## Ag₈BaTe₆ (R3̄), neutral silver monovacancy (11-fold site), 30 atoms per supercell, pure elements as reference
DFT-PBEsol results
defect formation enthalpy ΔHf: 0.74 eV

## LaRuFeSi2 (I-4m2), (100) surface, 8.2 Å film
MGGAC results
net magnetic moment μ: 0.29 Bohr magnetons per atom

## manganese gallium oxide (C2/m), (110) facet, t_film = 11.5 Å
DFT-r2SCAN results
remark: not the ground state
VBM depth below vacuum: 4.54 eV

## OsRuTe₂Se₂ (C2)
DFT-PBEsol results
theoretical band gap: 0.00 eV

## Au2Cu3InSn6 (R-3)
PET-OMat-S (machine-learned potential) results
cell volume per atom: 22.4 Å³ per atom

## AlNi₂V (P4/mmm), (110) facet, t_film = 7.5 Å
DFT (LDA) results
density of electronic states g(E) within roughly 0.2 eV on either side of the Fermi level: 0.868 states/eV per atom

## AlZnAu₂La (I4̄m2), (100) facet, t_film = 8.4 Å
DFT-PBEsol results
WF: 3.75 eV

## manganese monoselenide (R3̄m), neutral selenium-on-manganese antisite defect (7-fold site), supercell size: 24 atoms, chemical potential limit: Se-rich
DFT-r2SCAN results
remark: not the ground state; doubtful: it includes the strain energy of another functional's geometry
defect formation enthalpy ΔHf: 2.02 eV

## Zn₂Hg₂MgSe₅ (I4̄m2), (100) facet, t_film = 8.3 Å
PBEsol+D3(BJ) results
VBM depth below vacuum: 5.55 eV

## A15 SnV₃
DFT-PBEsol results
density of electronic states g(E) within roughly 0.4 eV on either side of the Fermi level: 1.371 states/eV per atom

## Pb₃NiY₅ (P6₃/mcm), neutral yttrium-on-lead antisite defect, 36-atom supercell
DFT-HSE06 results
density of electronic states g(E) within roughly 0.4 eV on either side of the Fermi level: 0.579 states/eV per atom

## Li3AgBi4Zr2O8Se4 (C222)
MACE-MPA-0 (machine-learned potential) results
frequency of the highest optical mode at Γ in the computed cell: 589.2 cm⁻¹

## Al₅Ga₃P₇As (R3m), neutral phosphorus monovacancy (site 3 of 7), 48 atoms per supercell, pure elements as reference
DFT-HSE06 results
remark: doubtful: it includes the strain energy of another functional's geometry
defect formation enthalpy ΔHf: 4.06 eV

## Ni₂IrSb₆ (P3̄1m)
DFT-PBEsol results
single-crystal elastic constant C33: 146.2 GPa
single-crystal elastic constant C44: 87.58 GPa
ν (Hill average): 0.243
aggregate compressional wave velocity VP: 4.720 km/s
transverse elastic wave velocity in the polycrystal: 2.752 km/s
Debye temperature from elastic constants: 328.4 K

## Zn₃BeSe₄ (I4̄2m), (100) facet, t_film = 8.3 Å
DFT-HSE06 results
theoretical minimum vertical band gap: 1.919 eV

## CuFe₂Hf₃ (P4/mmm), neutral copper-on-iron antisite defect, 24-atom supercell
DFT-r2SCAN results
remark: doubtful
net μ_spin per cell: 1.872 μB

## Al₃Ga₂PSb₄ (C2)
DFT-PBEsol results
remark: doubtful: it relaxed to a cell whose proportions differ from the given one's by over 8%
cell volume per atom: 27.1 Å³ per atom

## Ag₂Ba₄O (P2₁/m), neutral silver monovacancy (site 1 of 2), 28-atom supercell
DFT-r2SCAN results
average outward breathing displacement of the defect's nearest neighbours: 0.014 Å
largest displacement of a host atom: 0.156 Å

## ScU3Cu8Si8 (I4mm)
PET-OMat-S (machine-learned potential) results
transverse elastic wave velocity in the polycrystal: 1.956 km/s
Debye temperature from elastic constants: 263.7 K

## Rb3PtH5 (P4/mbm), Au substituting for Pt, 1 in 4
DFT-r2SCAN results
substitutional energy: 2.41 eV

## beta-arsenic(III) telluride (R3̄m), free-standing 2D crystal, 3-layer slab
DFT (LDA) results
VBM depth below vacuum: 4.85 eV

## BaZnO2 (Pnma), (100) surface, 6.0 Å film
DFT-PBEsol results
theoretical minimum vertical band gap: 1.824 eV

## ZnPd₁₄Nb (P4/mmm), neutral palladium monovacancy (site 3 of 5), 32 atoms per supercell, pure elements as reference
PET-OMAD-S (machine-learned potential) results
defect formation enthalpy ΔHf: 1.74 eV

## magnesium carbodiimide (R3̄m)
HSEsol results
theoretical maximum gap around the Fermi energy: 5.094 eV
theoretical HOMO-LUMO gap: 5.094 eV